| Crystal | Space group | Case | Functional | Result |
|---|---|---|---|---|
| Ir3Ni | P-6m2 | (11-20) facet, slab thickness = 8.1 Å | DFT-HSE06 | computed band gap Eg 0.0 eV |
| Bi2O3 | Pbcn | (010) facet, slab thickness = 10.4 Å | DFT (LDA) | valence band maximum below the vacuum level 5.1 eV |
| Sr2PbS3 | C2/c | - | SevenNet-l3i5 (machine-learned potential) | heat of formation -1.6 eV/atom |
| FrYO2 | P63/mmc | (11-20) facet, slab thickness = 7.1 Å | DFT-PBEsol | conduction band minimum below the vacuum level 1.2 eV |